Li2Si2O5 (space group P1); PBEsol; E_f: -2.63 eV/atom [experiment: Li2Si2O5 (phase not stated): formation enthalpy -2560.9 kJ/mol, or -2.9491 eV/atom (single crystal, 298.15 K, solution calorimetry)]
CaBeS2 (space group No. 122); r²SCANh; E_f: -1.67 eV/atom
V2O5 (space group No. 199); r²SCAN; E_f: -2.41 eV/atom [experiment: V2O5 (Pmmn): formation enthalpy -2.31 eV/atom (298 K)]
Ta2Al (space group No. 65); PBE; E_f: -0.23 eV/atom [experiment: Ta2Al (P42/mnm): formation enthalpy -34.2 kJ/mol, or -0.118 eV/atom (298 K, Knudsen effusion mass spectrometry)]
MgMnS2 (space group Pnnm); r²SCAN+rVV10; E_f: -1.36 eV/atom
TlLuSb2O8 (space group Imm2); r²SCAN+rVV10; E_f: -1.91 eV/atom
Ge3O3(BO3)2 (space group R32), no spin; PBE; E_f: -1.86 eV/atom
Cs2PdI5 (space group No. 123); r²SCAN+rVV10; E_f: -1.01 eV/atom
NH4VCl3 (space group No. 215); r²SCAN+rVV10; E_f: -1.04 eV/atom
Li4TlY3O8 (space group No. 115); r²SCAN; E_f: -2.66 eV/atom
TlBF4 (space group Pnma); r²SCAN; E_f: -2.83 eV/atom
Li2Be(CO3)2 (space group No. 146); r²SCAN; E_f: -1.92 eV/atom
PaPtGa (space group F-43m); r²SCAN; E_f: -0.81 eV/atom
ScZr2Ge2 (space group No. 127); r²SCAN; E_f: -0.87 eV/atom
KCrVO6 (space group P-1); r²SCAN+rVV10; E_f: -2.18 eV/atom
Cu2BeI4 (space group No. 82); HSE06+D3; E_f: -0.42 eV/atom
Na2CuTaTe4 (space group No. 23); r²SCAN+rVV10; E_f: -0.51 eV/atom
TaIrBe (space group No. 189); r²SCAN; E_f: -0.69 eV/atom
Tl2HgSnTe4 (space group No. 121); r²SCAN+rVV10; E_f: -0.29 eV/atom
ZrPdGe (space group No. 62); r²SCAN; E_f: -0.95 eV/atom
Hf2GeO6 (space group No. 5); PBE; E_f: -2.78 eV/atom
TiCo3B2 (space group No. 166); PBE; E_f: -0.53 eV/atom
NaCu4Sb2 (space group R-3m); r²SCAN; E_f: -0.12 eV/atom
Rb2MnBr4 (space group No. 139); r²SCAN+U; E_f: -1.70 eV/atom